First-principles data

1. RP-phase Sr4Hf3O10, film orientation: (001), biaxial strain: +2%, SG: P21/c, axes: ideal RP cell, a ≤ b, T: 0 K, single domain, constant strain: DFT (PBEsol) (remark: not checked against measurements; the Ruddlesden-Popper cell can't hold tilts that may lower it) large-signal out-of-plane permittivity over ±1 MV/cm 18.9, out-of-plane ΔP at 1 MV/cm 1.58 μC/cm², electrostatic energy density stored at 1 MV/cm along the film normal 0.79 J/cm³
2. unsaturated bond on a Ga atom bonded to three N atoms, close to the interface of SiO2 on the polar faces of GaN, 0.7 Å into the GaN from interface 1, the Ga face, (0001), of GaN against SiO2, total charge 0, reaction: among the atoms of Ga• + HF, a step that breaks N-Ga, Ga-F and O-H and forms Ga-H, Ga-F and Ga-O: HISS (remark: one path at one site in one model; a more direct path may be much lower; the climb out of an intermediate well exceeds this barrier; more than one step, with one saddle converged; not checked against measurements) back-reaction barrier, Eb,rev 0.73 eV
3. Zr(NEtMe)4 adsorbed on β-Si3N4(0001) with 6.0 OH and 6.0 NH per nm², molecular adsorption, coverage 0.67 nm⁻²: rev-vdW-DF2//r²SCAN+rVV10 (remark: not checked against measurements; the surface is metastable, as it has a lower form; at best metastable, as a reacted form is lower in r2SCAN+rVV10) electronic adsorption energy ΔE_ads, exothermic negative -0.82 eV
4. TiN(111) surface with a complete O layer in place of the next N layer and H on a third of the O atoms, band of the symmetric Si-C stretch of CH3 bonded to Si (one mode per cell) at the reacting site after the step O-H* + SiMe3(NMe2) → O-SiMe3* + HNMe2, cell area 0.9 nm²: DFT (PBEsol) (remark: not checked against measurements; an idealized termination; the product may have lower forms) integrated IR absorption intensity per cell, polarised along the surface normal 2.9 km/mol